amorphous Si$_3$N$_4$ film surface with NH$_2$ and NH site densities of 4.3 and 4.3 nm⁻², respectively, trimethoxy(propyl)silane adsorbed, 1.16 nm² cell by HSE06-D3(BJ)//r2SCAN+rVV10 (remark: not checked against measurements; one patch of a glass that a learned potential made; the slab has a lower form) -> adsorption energy for molecular (undissociated) adsorption, negative if favorable -0.98 eV
layered hexagonal (held flat) AlN with Zn on 25% of the cation sites and Zr on 25% of the cation sites, stress-free, one quasi-random Al24Zn12Zr12N48 cell by DFT (r2SCAN) (remark: not checked against measurements) -> cell parameter a 3.458 Å, unit-cell parameter c 4.434 Å
a 4-atom Ir cluster on bare WC(0001), ending in W, lowest flat-lying form by r2SCAN+rVV10 -> shortest Ir-Ir bond length in the cluster 2.78 Å, minimum distance to surface W atoms 2.45 Å, overall charge state of the cluster from Bader charge analysis -3.10 e, Hirshfeld-partitioned net spin moment on the supported cluster 0.0 μ_B, binding energy of the cluster to the surface, relative to the free cluster in the same frozen geometry (positive if bound) 23.66 eV
CH$_3$CHCHC(CH$_3$)O adsorbed on the Al/Sc-terminated Al$_3$Sc(111) surface by r2SCAN+rVV10//rev-vdW-DF2 (remark: the same calculation in rev-vdW-DF2 missed its lab check) -> adsorption energy (negative values indicate binding) -2.39 eV, formation energy (gas-phase references: CH$_4$, H$_2$O, H$_2$) 3.69 eV
amorphous InGaZnO4 of low density (4.75 g/cm³), Ga atom (bonded to 4 O; 3.71 Å from the defect) at interstitial H (charge -1; as H on metal; nearest metals Zn at 1.6 Å, Zn at 1.7 Å, Ga at 3.7 Å, In at 3.8 Å and Zn at 3.9 Å) by LAK on r2SCAN geometries (remark: such values missed their lab check; a learned potential made the glass; usually not the lowest form at this charge; includes a lasting rearrangement of the glass) -> NQCC C_Q for Ga-71 -9.1 MHz
amorphous In-Ga-Zn oxide (In:Ga:Zn = 1:3:2), O atom (bonded to 1 In, 1 Ga and 2 Zn at 1.98 to 2.07 Å), defect-free, quenched sample 7 by HSE06 on r2SCAN geometries (remark: such values missed their lab check; a learned potential made the glass; the sign means little, as η is near 1) -> oxygen-17 quadrupolar coupling C_Q -2.02 MHz
gas-phase dissociative ionization e⁻ + SnMe2(OH) → SnMe2 + OH⁺ + 2 e⁻ by CCSD(T)//ωB97X-D3(BJ) (remark: not checked against measurements) -> thermochemical threshold at 0 K 15.75 eV
reaction Cu(P(CH3)3)(acac)* + H* → Cu(P(CH3)3)* + Hacac* on Al-terminated θ-CuAl2(001), Hacac: acetylacetone (enol), acac: acetylacetonate by rev-vdW-DF2 (remark: this method missed its lab check; a bond is so stretched that an adsorbate may be little more than its pieces; the barrier may be far too high, as the path may not begin at the reactant's lowest pose; probably too high; only an estimate, as no saddle converged) -> activation energy relative to the separately adsorbed reactants 1.76 eV
amorphous ternary oxide containing indium and gallium in a mole ratio of 2 to 1, O atom (bonded to 2 In and 2 Ga; 2.44 Å from the defect) at interstitial H (charge +1; as a hydroxyl; nearest metals Ga at 2.4 Å, In at 2.4 Å, Ga at 2.6 Å, Ga at 2.6 Å and In at 2.8 Å) by DFT (r2SCAN) (remark: not checked against measurements; a learned potential made the glass; includes a lasting rearrangement of the glass; without the cell's charged background, about 0.2 eV higher per unit of positive charge; with the core hole its sign may differ) -> initial-state O 1s core-level binding energy shift relative to the O average in the defect-free film 0.24 eV, change in the atom's initial-state O 1s binding energy on introducing the defect 0.18 eV
W5 cluster adsorbed on the bare (100) surface of distorted cubic TaN, lowest form found, unreacted with the surface by r2SCAN+rVV10 (remark: this method missed its lab check; rests on an intact structure that is metastable against reacting with the surface; the program warned about an electronic state; the slab's magnetism may be an artefact; a soft, vacancy-free slab, unlike the real crystal) -> single-atom removal energy, referenced to an isolated adatom on the surface 2.52 eV
CH$_2$OH* → CHOH* + H* on Al/Ir-terminated IrAl(110) by r2SCAN+rVV10//rev-vdW-DF2 (remark: not checked against measurements) -> reaction energy at infinite separation of the adsorbed species -0.35 eV
ZnO:Si (P6_3mc, N_Si = 8.8×10²⁰ cm⁻³, substitutional on 2.08% of the Zn sublattice), periodic array of neutral dopants, at the undoped r2SCAN lattice, no spin-orbit coupling by HSE06 on r2SCAN geometries (remark: not checked against measurements) -> Fermi energy measured from the bottom of the conduction band 1.490 eV
wurtzite CdS (No. 186), Y-on-Cd substitution (YCd) by DD-RSH-CAM -> nearest-neighbour Y–S distance, charge state +1 2.58 Å, yttrium displacement from the lattice site in the +1 charge state 0.07 Å
α-quartz SiO$_2$(0001) with a geminal silanol density of 9.7 nm⁻², after 9.7 nm⁻² of surface OH was swapped for Cl, 1.44 nm² cell by HSE06//r2SCAN+rVV10 (remark: a rebuilt layer, which a real surface needn't reach) -> shift of the vacuum level from the unmodified surface, relative to the potential deep in the slab 0.36 eV
β-Ga2O3 (C2/m), N on O's site, on the O site with 4 Ga neighbours at a mean 2.01 Å, net spin 1 μB at charge 0 and 0 μB at charge -1, in a metastable form at charge 0 by r2SCAN + one-dimensional multiphonon theory with HSE06 coupling (remark: such values missed their lab check badly, and real capture can be far faster) -> direct multiphonon-emission cross section for conduction-band electron capture at room temperature, q = 0 7.2e-17 cm²
unmodified WO$_3$(001) in the monoclinic phase, ordered monolayer of the amine C4H11N (R-NH2 → RNH2*, R = butyl), 1.84 molecules per nm², 1 per cell by rev-vdW-DF2 (remark: not checked against measurements) -> reaction energy per molecule relative to the uncoated surface and gas-phase molecules (negative = favorable) -1.79 eV, area-normalised energy of reaction between the uncoated substrate and the vapour (negative when exothermic) -3.3 eV/nm²
Mo (No. 229), Re substituting for Mo at the unstable stacking fault for 1/2[1$\bar{1}$1] slip on (110) by RPBE on r2SCAN geometries (remark: not checked against measurements) -> segregation energy at the site closest to the fault plane (negative = bound) -0.117 eV
adsorbate-free Si(100) with buckled Si-Si dimers in a p(2×2) arrangement, C atom (bonded to 3 H and C; one of 2 alike) of intact adsorbed acetylacetone (enol), coverage 0.85 per nm² by r2SCAN on r2SCAN+rVV10 geometries (remark: at best metastable, as a reacted form is lower) -> ground-state q$_{Bader}$(C) 0.01 e, net Bader charge of the core-ionized carbon atom, core-hole charge included -1.11 e, increase in the adsorbate's Bader electron population with the core hole (an overestimate of the charge transfer) 0.21
CrOCl + O⁻ channel of DEA to gaseous CrO$_2$Cl by PBE0-D3(BJ)//ωB97X-D3(BJ) (remark: not checked against measurements) -> thermochemical threshold at 0 K 2.84 eV
YNi4Si (Cmmm), (010) top surface, current in that plane and perpendicular to [001], single crystal with fully diffuse surfaces, with the a axis shorter than b by r2SCAN + a Boltzmann size-effect model (remark: not checked against measurements; its bulk resistivity comes from a calculation that missed its lab check) -> line resistivity at 295 K (5 nm CD, aspect ratio 1) 55.3 μΩ·cm, line resistivity at 295 K (10 nm CD, aspect ratio 1) 36.8 μΩ·cm, line resistivity at 295 K (20 nm CD, aspect ratio 1) 27.5 μΩ·cm
zinc-blende Ge$_{0.5}$Si$_{0.5}$, Ni at an interstitial site (Ni$_\text{i}$), ordered model, neutral, 1e20 defects/cm³ by PBEsol (partly with r2SCAN force constants) + T-matrix and Boltzmann transport (remark: the same calculation in r2SCAN missed its lab check; the real, disordered material conducts heat much less well; rough, as an atom is too loosely held to be harmonic) -> average inverse phonon lifetime due to defects at 0.5 THz 0.013 ns⁻¹, average inverse phonon lifetime due to defects at 1 THz 0.30 ns⁻¹, average inverse phonon lifetime due to defects at 1.5 THz 22 ns⁻¹, average inverse phonon lifetime due to defects at 2 THz 22 ns⁻¹, average inverse phonon lifetime due to defects at 3 THz 62 ns⁻¹, average inverse phonon lifetime due to defects at 4 THz 70 ns⁻¹
Al$_2$O$_3$(0001) (α phase, clean surface), N atom (in C2H6N; bonded to 2 C, and to Al of the surface) of reacted Ta(NMe2)5 (split into C8H24N4Ta (on Al and O) and C2H6N (on Al)), coverage 0.73 per nm² by HSE06 ΔSCF on r2SCAN+rVV10 geometries (remark: its lab check passed, but had no case like this; other products may be lower) -> nitrogen 1s ionisation energy referred to the adsorbate-free surface's vacuum level after calibration against a single measured line 402.03 eV
(CH$_3$)$_3$CNH$_2$* on W(110) by rev-vdW-DF2 -> ΔZPVE on adsorption 0.03 eV, net adsorbate charge (Bader partitioning of the electron density) 0.02 e, work function change upon adsorption at one adsorbate per 1.14 nm² -1.14 eV, highest adsorbate normal-mode frequency (harmonic approximation) 3338 cm^-1
Si(001)-(2×1):H with a single Sn atom directly beneath the reaction site, reaction H* + H* → H2(g) (recombinative desorption) at neighbouring atoms of two dimers in one row (Si-H and Si-H), 2.36 nm² cell by rev-vdW-DF2//r2SCAN+rVV10 (remark: r2SCAN+rVV10 missed its lab check on barriers) -> effective energy barrier including the desorption step (largest climb from any state to any later state) 2.25 eV
Cd atom at the [1$\bar{2}$10]-axis symmetric tilt grain boundary on the (10$\bar{1}$2) plane of hcp Ti, substituting for Ti 1.4 Å from the boundary plane, one solute atom per 0.81 nm² by DFT (r2SCAN) (remark: this method missed its lab check; the host has moments that may be an artifact) -> solute binding energy relative to a substitutional site in bulk Ti, negative if bound -0.14 eV
gas-phase dissociative electron attachment e⁻ + Ru(allyl)I(CO)3 → RuI(CO)3⁻ + allyl by ωB97M-V//ωB97X-D3(BJ) (remark: not checked against measurements) -> thermochemical threshold at 0 K -0.13 eV
gaseous CHCOH, 10 Pa in 100 Pa of N2 by unimolecular rate theory on r2SCAN-D4//PBE0-D3(BJ) (remark: the same calculation in ωB97M-V missed its lab check on main-group rates; faster routes may be missing) -> log10 of the upper limit to the total single-step unimolecular decomposition rate in s⁻¹ at 100 °C -22.6, log10 of the upper limit to the total single-step unimolecular decomposition rate in s⁻¹ at 200 °C -15.3, log10 of the upper limit to the total single-step unimolecular decomposition rate in s⁻¹ at 300 °C -10.6, log10 of the upper limit to the total single-step unimolecular decomposition rate in s⁻¹ at 400 °C -7.3, T(k$_{tot}$,upper = 0.01 s⁻¹) for one-step unimolecular decomposition 670 °C
gas-phase ion-pair formation e⁻ + Ni(CO)2(CNMe) → Ni(CO)(CNMe)⁻ + CO⁺ + e⁻, CNMe: methyl isocyanide by r2SCAN-D4//ωB97X-D3(BJ) (remark: not checked against measurements; the double hybrid and the other functionals disagree) -> thermochemical threshold at 0 K 14.95 eV
substitutional N on the O site in amorphous In-Zn-O (In:Zn = 5:1), at an O site originally bonded to Zn at 1.87 Å, Zn at 1.91 Å, In at 2.03 Å by DD-PBE0 (remark: a learned potential made the glass; not checked against measurements, and a related check on crystals missed; a single hole may be bound too weakly; one site in one model) -> (0/+) CTL below the CBM 0.42 eV, (-/0) CTL below the CBM 0.23 eV, (0/+) CTL above the VBM 2.23 eV, (-/0) CTL above the VBM 2.43 eV
gaseous LaCl(NEtMe), name: chloro(ethylmethylamido)lanthanum by ωB97M-V//ωB97X-D3(BJ) (remark: not checked against measurements) -> IE_ad 4.98 eV
Si$_2$Ti (No. 70), freestanding 1.7 nm (001) film, with a the shortest axis and c the longest, 8 atomic layers, with 5.1 F atoms/nm² adsorbed in an ordered layer on the top face, 300 K, current along [1-10], by projection on atomic spheres by DFT (r2SCAN) -> ballistic conductance projected onto the F adsorbate, normalized to the total 0.7 %, G$_{layer}$/G$_{total}$ (ballistic, layer 1 from the top, Ti/Si) 10.6 %, G$_{layer}$/G$_{total}$ (ballistic, layer 2 from the top, Ti/Si) 12.1 %, G$_{layer}$/G$_{total}$ (ballistic, layer 3 from the top, Ti/Si) 11.7 %, G$_{layer}$/G$_{total}$ (ballistic, layer 4 from the top, Ti/Si) 11.3 %, G$_{layer}$/G$_{total}$ (ballistic, layer 5 from the top, Ti/Si) 11.8 %
[Ru(C$_4$H$_5$NO$_4$)(H$_2$O)$_3$]⁺ in aqueous solution, octahedral, doublet, ligand bound by 1 amine N and 2 carboxyl O; ligand, in any protonation state: L-aspartate by ωB97M-V/SMD//B3LYP-D4 with no outer waters -> E(HOMO) -9.707 eV, lowest virtual orbital energy ε$_L$ (possibly a diffuse state) -1.086 eV, gas-to-solution transfer energy (continuum solvent model) -465.3 kJ/mol, dipole moment μ about the centre of mass 20.54 D